DFT results

## antiperovskite AlCPr3
r2SCAN results
ħω_p: 1.97 eV
square root of the mean-square Fermi velocity: 3.24 ×10⁵ m/s
product of electrical resistivity ρ and carrier mean free path λ: 44.2 ×10⁻¹⁶ Ω m²

## BaLu2Te4 (Pnma)
r2SCAN+rVV10 results
avg. Bader vol. (Ba): 28.2 Å^3
avg. Bader vol. (Lu): 15.9 Å^3
avg. Bader vol. (Te): 44.3 Å^3

## NiTiZn (P-62m, #189)
r2SCAN results
perceptual lightness L*: 81
a* coordinate in CIELAB color space: -2
CIELAB b*: 2
chroma (C*_ab): 3

## I6InK2Ti (P1, #1)
r2SCAN+U+rVV10 shifted to the HSE06 gap results
real part of the refractive index at 589 nm with the electric field 41° off the a axis: 1.90
refractive index (589 nm, 36° from c): 2.20
real part of the refractive index at 589 nm with the electric field 40° off the b axis: 2.27